Computed values

crystal; space group; theory; remark; result
trigonal AgNi₃O₂F₆; No. 164; DFT-r2SCAN; the magnetic order is undecided; "maximum on-site magnetic moment 1.05 Bohr magnetons; magnetization 0.08 T; abs((N_↑ − N_↓)/(N_↑ + N_↓)) at EF 47 %; energy advantage of parallel spin alignment over the best alternative arrangement -4 meV per magnetic atom"
Mn2Rh2Pd2InSn; R-3m; DFT-r2SCAN; -; "density ρ 10.05 g/cm^3; cohesive energy 4.44 eV/atom; DOS(EF) 0.393 per eV per atom"